uncovered (110) face of tungsten, surface W atom (bonded to H and 10 W; level with the adsorbate-free surface's top heavy atom; one of 2 alike) beside reacted Mo(NMe2)4 (split into C8H22MoN4 (on W) and 2 × H (on W)), 0.88 nm⁻² coverage / r2SCAN ΔSCF on r2SCAN+rVV10 geometries (remark: its lab check passed, but had no case like this; other products may be lower) / W 4f7/2 BE (vs. EF, one-point calibration to experiment): 31.13 eV / W 4f7/2 relative binding energy (substrate line set to zero): -0.26 eV / initial-state W 4f7/2 chemical shift referenced to the substrate signal: -0.13 eV / final-state component of the W 4f7/2 CLS (referenced to the substrate line): -0.13 eV